Computed values

Calculations on ordered SnS$_{1.75}$Se$_{0.25}$ (R3m) (pressurized to 3 GPa) with DFT-r2SCAN yield a relative change in volume ΔV/V$_0$ of -5.834 %.

Calculations on Ca$_3$Se$_2$Te (P$\bar{3}$m1) (pressurized to 2 GPa) with DFT-r2SCAN yield a relative change in volume ΔV/V$_0$ of -3.821 %.

With DFT-PBEsol, we obtain for ordered CdBr$_{1.5}$Cl$_{1.5}$ (C2) (pressurized to 1 GPa) a relative change in volume ΔV/V$_0$ of -19.89 %.

With DFT-r2SCAN, we obtain for NaLuO$_2$ (sodium lutetium oxide) (P6$_3$/mmc) (pressurized to 2 GPa) a relative change in volume ΔV/V$_0$ of -2.000 %.